DFT results

- UCuAs$_{2}$ (P4/nmm, #129), Li substituting for Cu (LiCu), 1 in 8: MACE-MPA-0 (machine-learned potential) substitution energy -0.7 eV
- Pt2Te3 (R-3m), Pd substituting for Pt (next to 6 Te), 1 in 16: N12 (remark: doubtful: it includes the strain energy of another functional's geometry) substitution energy 0.3 eV
- K$_{2}$PbSeTe (P-1, #2), Ge substituting for Pb (GePb), 1 in 6: HSE06 substitution energy 0.5 eV
- beta-GaS (P63/mmc), Bi substituting for S, 1 in 16: HSE06+D3(BJ) (remark: doubtful: it includes the strain energy of another functional's geometry) substitution energy 3.3 eV
- KMnCl$_{3}$ (I4/mcm, #140), S substituting for Cl (SCl) (2-fold site), 1 in 24: PBEsol substitution energy 2.1 eV
- NaPt$_{3}$O$_{4}$ (Pm-3n, #223), P substituting for O (PO), 1 in 16: PBEsol substitution energy 2.1 eV
- Cd$_{5}$HgTe$_{6}$ (P1, #1), Bi substituting for Cd (BiCd) (site 4 of 5), 1 in 10: r2SCAN (remark: doubtful) substitution energy 2.2 eV
- Ga$_{4}$AlPSb$_{4}$ (R3m, #160), Si substituting for Ga (SiGa) (site 3 of 4), 1 in 12: LDA (remark: doubtful: it includes the strain energy of another functional's geometry) substitution energy 1.2 eV
- Ag$_{4}$SiO$_{4}$ (P4$_{2}$/n, #86), In substituting for Si (InSi), 1 in 4: r2SCAN substitution energy 5.8 eV
- CdHgTe$_{2}$ (P3m1, #156), S substituting for Te (STe) (site 4 of 6), 1 in 24: PBEsol substitution energy 0.1 eV
- Hf6Zr2N (Fm-3m), Mo substituting for Hf, 1 in 24: PET-OMat-S (machine-learned potential) substitution energy 0.9 eV
- LiO (P4$_{2}$/mnm, #136), Mg substituting for Li (MgLi), 1 in 16: LAK (remark: doubtful: it includes the strain energy of another functional's geometry) substitution energy -1.2 eV
- Ru$_{2}$GeSi (Fm-3m, #225), Co substituting for Ru (CoRu), 1 in 16: r2SCAN substitution energy 1.2 eV
- SnGeSi$_{10}$ (P3m1, #156), Mg substituting for Sn (MgSn), 1 in 4: LDA (remark: doubtful) substitution energy 1.0 eV
- VIr$_{3}$ (Pm-3m, #221), As substituting for Ir (As$_{Ir}$), 1 in 24: r2SCAN+SOC (remark: doubtful: it includes the strain energy of another functional's geometry) substitution energy 1.7 eV
- Zr4VCN4 (Cm), Sn substituting for Zr (site 4 of 4), 1 in 12: HSE06 substitution energy 6.8 eV
- Ti$_{4}$AuAsN$_{2}$ (P-6m2, #187), Sn substituting for As (SnAs), 1 in 4: rMS-RPBEl (remark: doubtful: it includes the strain energy of another functional's geometry) substitution energy 1.6 eV
- tetragonal Pt$_{3}$Al (P4/mbm, #127), Pb substituting for Al (PbAl), 1 in 8: r2SCAN substitution energy 2.9 eV
- Y$_{2}$TeS (R3m, #160), P substituting for Te (PTe), 1 in 13: r2SCAN substitution energy 0.1 eV
- Co5Ni3Si4 (Pm), Ge substituting for Si (site 4 of 4), 1 in 8: PBEsol substitution energy 1.0 eV
- Pb$_{5}$Zn$_{5}$Se$_{8}$Te$_{2}$ (P1, #1), S substituting for Se (SSe) (site 8 of 8), 1 in 16: r2SCAN+SOC (remark: doubtful: it includes the strain energy of another functional's geometry) substitution energy 0.0 eV
- Cu$_{3}$AsSe$_{4}$ (P-43m, #215), Si substituting for As (SiAs), 1 in 8: r2SCAN substitution energy -1.3 eV
- AgHg$_{2}$GaTe$_{4}$ (I-42m, #121), Tl substituting for Hg (TlHg), 1 in 8: HSE06 (remark: doubtful: it includes the strain energy of another functional's geometry) substitution energy 0.7 eV
- SrWO$_{4}$ (C2/c, #15), K substituting for Sr (KSr), 1 in 4: WC (remark: doubtful: it includes the strain energy of another functional's geometry) substitution energy 5.5 eV